Simulation summary

Crystal & System & Theory & Remark & Result \\
\hline
near-interface H interstitial at coherently strained Al₀.₅Ga₀.₅N on GaN(0001) & 6.3 Å into the Al0.5Ga0.5N from interface 1, the Ga face, (0001), of GaN against Al0.5Ga0.5N, bonded to 1 Ga + 1 N at charge +1, bonded to 2 Al + 1 Ga at charge -1, Fermi level at the VBM of GaN, against H2 molecules & HSE06 & one site in one model; not checked against measurements & formation energy (charge +1) -0.71 eV \\
SiI adsorbate on the silicon-terminated (101̄2) face of TaSi₂ already covered by 15.7 additional silicon atoms per square nanometer & supercell area of 1.53 nm² & rev-vdW-DF2 & this method missed its lab check on clean surfaces; the surface itself rearranges; the layer rearranges into a lower form than its reference; the layer is metastable & formation energy (against SiH4(g), HI(g) and H2(g)) -1.37 eV; change in adsorption energy from the clean surface (positive if weaker) 0.32 eV \\
a C vacancy near the interface of SiO2 on the polar faces of 4H-SiC (model 3) & 0.7 Å into the 4H-SiC from interface 2, the C face, (000-1), of 4H-SiC against SiO2, at a site bonded to 4 Si, Fermi level at the VBM of 4H-SiC, against graphite & HSE06 & one site in one model; the defect moves or rebonds away from this site; not converged with the cell's size; not checked against measurements & formation energy (charge +2) -0.02 eV \\
acac adsorbed on Ir(100) & acac: acetylacetonate & optB88-vdW//rev-vdW-DF2 & the same calculation in rev-vdW-DF2 missed its lab check & formation energy (against CH4(g), H2O(g) and H2(g)) 3.51 eV \\
self-trapped holes (a peroxide at charge +2) in amorphous In-Ga-Zn oxide (In:Ga:Zn = 2:3:1) & localized on atoms a few Å from an O site at the valence-band maximum, starting distances O–Ga 1.86 Å, O–Zn 1.88 Å, O–In 2.06 Å, Fermi level set to the CBM, relative to the unperturbed film & HSE06 (relaxed in HSE06) & a learned potential made the glass; not checked against measurements, and a related check on crystals missed; one site in one model & formation energy (charge +2) 3.45 eV \\
interstitial H near the interface of HfO2 on In-terminated InP(001) & 4.3 Å into the amorphous HfO2 from interface 1, the upper cation-terminated (001) face of InP against HfO2, bonded to 1 O at charge +1, bonded to 3 Hf at charge -1, Fermi level at the VBM of InP, against H2 molecules & HISS & one site in one model; its depth differs with its charge; not checked against measurements & formation energy (charge -1) 2.64 eV \\
vacant O site near the boundary between Al₂SiO₅ and GaN(0001) & 0.8 Å into the amorphous Al2SiO5 from interface 1, the Ga face, (0001), of GaN against Al2SiO5, at a site bonded to 2 Al + 1 Ga, Fermi level at the VBM of GaN, against O2 molecules & HSE06 & one site in one model; a lower structure may be missing; not checked against measurements & formation energy (charge +2) -0.09 eV \\
interstitial Zn near the interface of amorphous SiO2 on amorphous InGaZnO4 (model 2) & 0.7 Å into the amorphous SiO2 from interface 1, bonded to 4 O at charge +2, bonded to 4 O at charge 0, Fermi level at the VBM of amorphous InGaZnO4, against hcp Zn & HISS & one site in one model; includes a wider rearrangement of the stack; a hybrid's energy for a metal is a doubtful reference; not checked against measurements & formation energy (charge +2) -6.57 eV; formation energy (charge 0) -0.01 eV \\
O_i point defect near the interface of a-HfO₂ on a-SiO₂ & 1.0 Å into the amorphous HfO2 from interface 2, bonded to 2 Hf + 1 O at charge +2, bonded to 2 Hf + 1 Si at charge -2, Fermi level at the VBM of amorphous HfO2, against O2 molecules & HISS & one site in one model; not checked against measurements & formation energy (charge +2) -2.57 eV; formation energy (charge +1) -0.42 eV \\
Al(CH3CH(CH2)CH3)(dmap) adsorbed on Al/Cu-terminated θ-CuAl2(101) & dmap: 1-dimethylamino-2-propoxide & rev-vdW-DF2 & this method missed its lab check & formation energy (against Al(s), CH4(g), H2O(g), NH3(g) and H2(g)) 3.93 eV \\
one added water molecule (whole or as two hydroxyls) in amorphous Ga-Zn oxide (Ga:Zn = 5:1) & at a site beside a void where it rests at charge 0 as a whole molecule, with O bonded to Ga at 2.05 Å, Fermi level at the conduction band minimum, against water vapour & HSE06 & a learned potential made the glass; not checked against measurements, and a related check on crystals missed; without dispersion; one site in one model; includes a lasting rearrangement of the glass & formation energy (charge 0) -0.33 eV \\
NH₂ on O-precovered Rh(111) (11.9 O/nm²) & supercell area of 1.01 nm² & optB88-vdW//rev-vdW-DF2 & the same calculation in rev-vdW-DF2 missed its lab check on clean surfaces & formation energy (against NH3(g) and H2(g)) 0.16 eV; change in adsorption energy from the clean surface (positive if weaker) 0.64 eV \\